DFT results

We ran HSE06 on As on N's site next to Zn on Ga's site in wurtzite GaN (P63mc) (charge 0, spin 1/2, about Cs symmetry, nucleus: Ga with 4 N at 1.93 to 1.97 Å, 3.24 Å from the atom with the most spin) and found that its CQ(⁶⁹Ga) is -8.41 MHz, its quadrupolar asymmetry parameter ηQ is 0.53, its Voronoi atomic spin population ρ is -0.001 electrons and its atomic s spin population ρs (PAW sphere) is -0.001 electrons.
We ran DD-PBE0 on HSE06 geometries on a beryllium–sulfur defect pair (BeGa–SO) in beta-Ga₂O₃ (#12) (charge 0, spin 1/2, on the Ga site with 4 O at a mean 1.84 Å and the O site with 3 Ga at a mean 1.91 Å, about Cs symmetry, nucleus: Ga with 5 O at 1.93 to 2.11 Å and 1 S at 2.32 Å, 2.32 Å from the atom with the most spin, mean of 2 alike) (remark: this charge is never the stable one) and found that its CQ(⁶⁹Ga) is -7.87 MHz and its Voronoi atomic spin population ρ is -0.002 electrons.